Calculated properties

| formula | symmetry | case | functional | remark | lowest zone-centre optic mode frequency (negative when imaginary) [cm⁻¹] |
|---|---|---|---|---|---|
| Si₄GeSn₃ | P4̄3m | - | HSE06 | - | 76.05 |
| Ga₂AlB₃N₂P₄ | Cm | +1.5% isotropic strain within the (001) plane | PBEsol | - | 83.52 |
| ZnMnP | P4/nmm | - | PBEsol | doubtful: it relaxed to a cell whose proportions differ from the given one's by over 8% | 106.8 |
| TaTi2InB | P4/mmm | - | PBEsol | - | 111.1 |